First-principles data

DFT (PBE) predicts that hafnium germanide (HfGe) (P6<sub>3</sub>/mmc) has a density of states within about 0.4 eV of the Fermi level of 0.348 states/eV per atom.